Computed values

Within r2SCAN, monoclinic LiNb3O8 (lithium triniobate) in Cm, monoclinic is found to have an energy spacing of the two uppermost valence bands of 0.29 eV. monoclinic potassium thallium indium chloride KTl2In3Cl6 in C2/m, monoclinic was studied in r²SCAN+rVV10, where its energy spacing of the two uppermost valence bands equals 0.21 eV. ErCuW2O8 in P-1 was studied in r2SCAN, where its energy spacing of the two uppermost valence bands equals 0.60 eV. rhombohedral Cs2NaBiCl6 (cesium sodium bismuth chloride) in R-3, rhombohedral was studied in r²SCAN+rVV10, where its energy spacing of the two uppermost valence bands equals 0.56 eV. Within r²SCAN+rVV10, monoclinic rubidium telluride Rb2Te5 in C2/m, monoclinic is found to have an energy spacing of the two uppermost valence bands of 0.87 eV. Within r2SCAN, hexagonal Sr7H12Br2 in P-6, hexagonal is found to have an energy spacing of the two uppermost valence bands of 0.00 eV. GaPO2S2 in P1 was studied in r2SCAN, where its energy spacing of the two uppermost valence bands equals 0.84 eV. trigonal potassium lithium lead fluoride KLiPbF6 in P-31c, trigonal was studied in r2SCAN, where its energy spacing of the two uppermost valence bands equals 0.00 eV. NaLi2BO3 in P21/c was studied in r2SCAN, where its energy spacing of the two uppermost valence bands equals 0.00 eV. Within r2SCAN, trigonal lithium hexafluorozirconate is found to have an energy spacing of the two uppermost valence bands of 0.00 eV. Cs2Li2BaBr6 in C2/m was studied in r²SCAN+rVV10, where its energy spacing of the two uppermost valence bands equals 0.06 eV. Within r2SCAN, monoclinic samarium terbium yttrium nitride SmTb2YN4 in P2/m, monoclinic is found to have an energy spacing of the two uppermost valence bands of 0.00 eV. Ba2SrF6 in Immm was studied in r2SCAN, where its energy spacing of the two uppermost valence bands equals 0.00 eV. cubic LaK2AtO6 in Fm-3m, cubic was studied in r2SCAN, where its energy spacing of the two uppermost valence bands equals 0.00 eV. Rb2NaScF6 in Fm-3m was studied in r2SCAN, where its energy spacing of the two uppermost valence bands equals 0.00 eV. Within r²SCAN+rVV10, orthorhombic strontium actinium silver sulfide SrAcAgS3 in Cmcm, orthorhombic is found to have an energy spacing of the two uppermost valence bands of 0.00 eV. CsCuMgS2 in Cmme was studied in r²SCAN+rVV10, where its energy spacing of the two uppermost valence bands equals 0.31 eV. monoclinic YNbO4 (yttrium niobate) in P2/c, monoclinic was studied in r2SCAN, where its energy spacing of the two uppermost valence bands equals 0.14 eV. Within r2SCAN, monoclinic Pm4N2S3 in C2/m, monoclinic is found to have an energy spacing of the two uppermost valence bands of 0.68 eV. triclinic C14H16MgN2O12 in P-1, triclinic was studied in r²SCAN+rVV10, where its energy spacing of the two uppermost valence bands equals 0.09 eV. low cordierite Al4Mg2Si5O18 was studied in r2SCAN, where its energy spacing of the two uppermost valence bands equals 0.01 eV. Within r2SCAN, monoclinic Sr(OH)I (strontium hydroxide iodide) in C2/m, monoclinic is found to have an energy spacing of the two uppermost valence bands of 0.08 eV. Within r2SCAN, monoclinic Zn2Ba2AsPO in Cm, monoclinic is found to have an energy spacing of the two uppermost valence bands of 0.00 eV. triclinic PtH2Br4 in P-1, triclinic was studied in r²SCAN+rVV10, where its energy spacing of the two uppermost valence bands equals 0.20 eV. orthorhombic C5H11NO in Fdd2, orthorhombic was studied in r²SCAN+rVV10, where its energy spacing of the two uppermost valence bands equals 0.00 eV. Within r2SCAN, monoclinic barium indium vanadium oxide Ba2InV3O11 in P2_1/c, monoclinic is found to have an energy spacing of the two uppermost valence bands of 0.00 eV. Within r2SCAN, tetragonal Mg2SiS4 in I-42m, tetragonal is found to have an energy spacing of the two uppermost valence bands of 0.25 eV. orthorhombic lithium copper thorium selenide LiCuThSe3 in Cmcm, orthorhombic was studied in r2SCAN, where its energy spacing of the two uppermost valence bands equals 0.00 eV. hexagonal MgAs2O6 in P6_3/mcm, hexagonal was studied in r2SCAN, where its energy spacing of the two uppermost valence bands equals 0.06 eV. Within r2SCAN, rhombohedral lutetium copper oxide LuCuO2 in R-3m, rhombohedral is found to have an energy spacing of the two uppermost valence bands of 0.28 eV. Within r²SCAN+rVV10, triclinic C10H10O4S2 in P-1, triclinic is found to have an energy spacing of the two uppermost valence bands of 1.36 eV. Within r²SCAN+rVV10, RbYBe2Br8 in R-3 is found to have an energy spacing of the two uppermost valence bands of 0.17 eV.